Calculated properties

compound; symmetry; system; method; result
Sc₂YN₃; C2/m, #12; -; GGA-PBE; "a 17.08 angstrom; unit-cell parameter b 3.290 angstrom; length of lattice vector c 5.716 angstrom"
PbSiC₂; P3m1, #156; N dopant on a C site (next to 1 Si), 25% N; GGA-PBE; "a 3.298 angstrom; length of lattice vector c 13.00 angstrom; d_avg (doped site to nearest atom) 1.737 angstrom; volume change per atom 6.220 %"
Hf2CN; R-3m; Sn substituting for Hf, 12.5% Sn; GGA-PBEsol; "a 3.233 angstrom; length of lattice vector c 15.84 angstrom; average distance from the dopant site to its 6 nearest neighbors 2.313 angstrom; volume change per atom 1.330 %"
GeSi₂C₂Sn; P3m1, #156; Al dopant on a Si site (next to 4 C), 1 in 8; GGA-PBEsol; "a 3.488 angstrom; length of lattice vector c 8.808 angstrom; average distance from the dopant site to its 4 nearest neighbors 2.131 angstrom; volume change per atom 0.992 %"
Ti4C3; R-3m; P substituting for C (6-fold site), 1 in 12; GGA-PBE; "a 3.580 angstrom; length of lattice vector c 24.78 angstrom; average distance from the dopant site to its 6 nearest neighbors 2.441 angstrom; volume change per atom 3.069 %"
ThCr2Si2-type BaRu2As2; I4/mmm; P substituting for As, 1 in 10; r2SCAN meta-GGA; "a 4.149 angstrom; length of lattice vector c 12.39 angstrom; average distance from the dopant site to its 4 nearest neighbors 2.299 angstrom; volume change per atom -0.734 %"
TiSi; Cmmm, #65; Hf dopant on a Ti site, 1 in 16; GGA-PBEsol; "a 3.625 angstrom; unit-cell parameter b 4.162 angstrom; length of lattice vector c 3.793 angstrom; average distance from the dopant site to its 12 nearest neighbors 2.790 angstrom; volume change per atom 1.365 %"
SiGe; Pmma, #51; under -1.2% of biaxial strain in the (100) plane ({110} on the underlying cubic axes); GGA-PBEsol; "a 3.951 angstrom; unit-cell parameter b 3.888 angstrom; length of lattice vector c 5.485 angstrom"
GaSc₂N₃; P-1, #2; Ti dopant on a Sc site (site 3 of 3), 1 in 8; GGA-PBE; "a 3.114 angstrom; unit-cell parameter b 5.456 angstrom; length of lattice vector c 8.198 angstrom; average distance from the dopant site to its 6 nearest neighbors 2.159 angstrom; volume change per atom -1.378 %"
Mg4SnSiO8; F-43m; Ga substituting for Mg, 1 in 8; r2SCAN meta-GGA; "a 8.384 angstrom; average distance from the dopant site to its 6 nearest neighbors 2.082 angstrom; volume change per atom 1.653 %"
antiperovskite Y3TlC; Pm-3m; In substituting for Tl, 1 in 8; GGA-PBEsol; "a 4.862 angstrom; average distance from the dopant site to its 12 nearest neighbors 3.438 angstrom; volume change per atom 0.050 %"
PtCu2; I4/mmm; -; r2SCAN meta-GGA; "a 2.784 angstrom; length of lattice vector c 9.907 angstrom"